3C-GaN (40 µm thick, doping 2e15 cm⁻³) was studied in VASP (mBJ), where its peak field at breakdown equals 1.81 MV/cm.